With DFT-r2SCAN, we obtain for Cd on Ga's site next to interstitial F in wurtzite GaN in P63mc (charge -1, C1 but nearly Cs symmetry, local vibrational mode: the 2nd highest of 8, mostly of atoms other than the defect's F) a modal KE fraction (N neighbour, 2.33 Å from defect F) of 0.79, a kinetic energy distribution (KED) fraction for the F atom in the defect of 0.06 and a modal KE fraction (N neighbour, 2.27 Å from defect F) of 0.03.